DFT results

Q: What does DFT-LDA give for Sn2HfGeO8 (Cmm2, #35)?
A: The formation energy is -2.44 eV atom⁻¹.

Task: estimate the TM result for Ag3Cu (I4/mmm).
Answer: formation energy 0.08 eV atom⁻¹

Task: estimate the WC result for CuNiRhTa (I-4m2, #119).
Answer: formation energy -0.35 eV atom⁻¹

Task: estimate the HSE06 hybrid DFT result for ordered InP0.5Sb0.5 (Cm, #8).
Answer: formation energy -0.24 eV atom⁻¹

Q: What does r2SCAN meta-GGA give for ZnBaAsF (P4/nmm, #129)?
A: The formation energy is -2.12 eV atom⁻¹.

Task: estimate the optB88-vdW result for Mg4IrAgSn2 (P-6m2) (remark: doubtful: it includes the strain energy of another functional's geometry).
Answer: formation energy -0.15 eV atom⁻¹

Q: What does MACE-MPA-0 (machine-learned potential) give for ordered Mg0.25Zn0.75O (Pm, #6)?
A: The formation energy is -1.87 eV atom⁻¹.

Q: What does HSE06 hybrid DFT give for CoHf2 (I4/mcm, #140)?
A: The formation energy is -0.07 eV atom⁻¹.